r2SCAN run on NbTiO4 (Cmmm), (010) surface, 10.2 Å film finished: E_surf = 0.7 J/m^2
PET-MAD-S 1.6 (machine-learned potential) run on TiB (Pnma), (010) surface, 9.1 Å film finished: E_surf = 3.3 J/m^2
PBE run on Hg2 Mg1 O6 Zn3(100) (C2), 5.1 Å thick film (remark: doubtful: it includes the strain energy of another functional's geometry) finished: E_surf = 0.6 J/m^2
PET-OMAD-S (machine-learned potential) run on WZ indium monoarsenide(10-10), 7.4 Å thick film finished: E_surf = 0.5 J/m^2; vs observed: InAs (F-43m): surface energy = 0.43 J/m² (single crystal, (110) face, indentation)
PET-OMat-S (machine-learned potential) run on Al1 Ir2 Si2(10-10) (P-3m1), 3.6 Å thick film finished: E_surf = 1.8 J/m^2
PBE run on Hf1 N3 Ti2(001) (Immm), 9.3 Å thick film finished: E_surf = 2.6 J/m^2
LDA run on LiPd2Sn (Fm-3m), (110) surface, 4.4 Å film (remark: doubtful: it includes the strain energy of another functional's geometry) finished: E_surf = 1.1 J/m^2
LDA run on lithium metagallate(001) (P41212), 6.4 Å thick film (remark: doubtful: it includes the strain energy of another functional's geometry) finished: E_surf = 1.8 J/m^2
PBE run on orthorhombic molybdenum hemicarbide(010), 12.1 Å thick film finished: E_surf = 3.0 J/m^2
PBE run on WGeSi (I4mm), (100) surface, 4.9 Å film (remark: doubtful: it includes the strain energy of another functional's geometry) finished: E_surf = 2.1 J/m^2
PET-OMAD-S (machine-learned potential) run on ordered Ti0.5Zr0.5N(110) (P4/mmm), 8.8 Å thick film finished: E_surf = 1.3 J/m^2
EAM (force field) run on NiAl4 (R-3m), (10-11) surface, 9.8 Å film finished: E_surf = 1.1 J/m^2
PBE run on Br4 Cd3 F2(100) (I4/mmm), 8.1 Å thick film finished: E_surf = 0.1 J/m^2
MEAM (force field) run on PtCu5 (Cmmm), (010) surface, 16.1 Å film finished: E_surf = 1.3 J/m^2
PBE run on zinc-blende cadmium(II) selenide(110), 10.9 Å thick film finished: E_surf = 0.3 J/m^2
LDA run on ordered AlAs0.5P0.5(11-20) (P3m1), 5.9 Å thick film (remark: doubtful: it includes the strain energy of another functional's geometry) finished: E_surf = 1.0 J/m^2